First-principles data

Calculations on the reaction AlH3(N(CH3)3)* → AlH3* + N(CH3)3* on Ru(0001) precovered with 1.3 hfac per nm² (1.59 nm² cell, hfac: hexafluoroacetylacetonate) with harmonic transition-state theory on optB88-vdW//rev-vdW-DF2 (remark: the same calculation in rev-vdW-DF2 missed its lab check on clean surfaces' barriers; it may split as it lands; may be too fast, as any rise to the separated fragments isn't counted) yield a base-10 logarithm of the forward reaction rate constant in s⁻¹ at 200 °C of -6.4, a base-10 logarithm of the forward reaction rate constant in s⁻¹ at 300 °C of -3.1 and a base-10 logarithm of the forward reaction rate constant in s⁻¹ at 400 °C of -0.7.